DFT results

## MgB2O4 [C2/c]
DFT (r2SCAN) results
equilibrium crystal shape (ECS) elongation: 1.7
flatness of the Wulff construction: 1.426
fraction of the Wulff shape covered by the predominant {hkl} family: 35 %
area-weighted mean surface energy from the Wulff construction: 0.76 J m-2
E_f of a 5 nm nanoparticle: -2.674 eV per atom
sphericity of the equilibrium crystal shape: 0.84

## MgCd3(CO3)4 [R-3]
r²SCAN+rVV10 results
calculated band-gap energy: 3.8 eV

## Li2TiVO5 [P4/nmm]
r²SCAN+U results
shear modulus of elasticity: 48 GPa
elastic modulus: 123 GPa

## Bi2SnSe4 [R-3m], Cl on Se's site
a hydrogen-like model (on r²SCAN+rVV10's band mass) results
remark: a hydrogen-like estimate
E_C − E_D (HSE06): 0.00 eV
distance of the deepest charge transition level from the closer band edge, calculated with HSE06: 0.00 eV

## Cr2TaO6 [P42/mnm]
DFT (r2SCAN) results
shear modulus of elasticity: 119 GPa
elastic modulus: 308 GPa

## ScW(PO4)3 [R-3]
hybrid DFT (HSE06) results
calculated lowest direct bandgap: 3.85 eV

## orthorhombic MgGeN2 (010) [Pna2_1]
G0W0@r²SCAN, with the vacuum from r²SCAN results
G0W0 electron affinity: 2.42 eV

## Hf2ZrN2 [R-3m], neutral nitrogen-site vacancy
DFT (r2SCAN) results
ΔM_tot per vacancy: 0.00 Bohr magnetons